Computed values

Calculations on tetragonal BeNa₂SnS₄ (I4̄, No. 82) with GGA-PBEsol yield an effective mass of electrons of 0.35 m₀.

With GGA-PBEsol, we obtain for rhombohedral BaPdCuGa (R3m, No. 160) a C13 of 26.81 GPa, a C33 of 84.44 GPa, a C44 of 10.78 GPa, a ħω_p (directional average) of 5.200 eV, a Drude ħω_p (ab-plane component) of 6.061 eV and a directionally averaged resistivity–mean free path product of 12.39 10⁻¹⁶ Ω m².